Cs2GeP2 (Ibam, No. 72), -3.6% biaxial strain in (100), no Poisson relaxation by HSEsol+SOC -> calculated smallest direct gap 2.251 eV, energy relative to the unstrained cell 19.28 meV/atom, mean in-plane stress, positive in tension -2.802 GPa
B19 MoRh, uniaxial [010] strain of -1.2% by DFT-HSE06 -> volume 14.1 Å³/atom
Zr3SiSe (Cmcm), +2.4% biaxial strain in the (001) plane by DFT-HSE06 (remark: without LO-TO splitting) -> highest zone-center phonon 352 cm-1
RbCdTlCl6 (rubidium cadmium thallium chloride) (P312, No. 149) by DFT-PBEsol -> elastic constant C33 13.82 GPa, elastic constant C44 6.17 GPa, Poisson's ratio (Hill average) 0.334, longitudinal speed of sound in a polycrystal 2.526 km/s, transverse speed of sound in a polycrystal 1.261 km/s, elastic Debye temperature 133.0 K
MoPd3 (Pmmn) by DFT-r2SCAN -> volume 14.8 Å³/atom
Ag2CdSnTe4 (silver cadmium tin telluride) (I-42m, No. 121) by PET-OMat-S (machine-learned potential) -> lowest optical phonon at the zone centre (negative if imaginary) 28.85 cm⁻¹
LaPt2Al2 intermetallic (P4/mmm, No. 123) by MACE-MPA-0 (machine-learned potential) -> volume 19.9 Å³/atom
CaRhP (calcium rhodium phosphide) (P63/mmc, No. 194) by DFT-PBEsol -> volume 19.1 Å³/atom
FeB-type HfSi, +1% equibiaxial strain in (100) by DFT-r2SCAN -> density of states within about 0.2 eV of the Fermi level 0.205 states/eV per atom, energy relative to the unstrained cell 3.049 meV/atom, mean in-plane stress, positive in tension 2.899 GPa
WS (tungsten sulfide) (P-6m2, No. 187) by DFT-r2SCAN -> volume 14.4 Å³/atom
Cu2In2STe3 (C2, No. 5) by optB88-vdW -> volume 29.3 Å³/atom
Cs2H6GeO6 (R-3) by DFT-PBEsol -> shear modulus (Hill average) 5.11 GPa, Young's modulus (Hill average) 14.18 GPa, elastic constant C11 37.39 GPa, elastic constant C12 20.59 GPa, elastic constant C13 18.97 GPa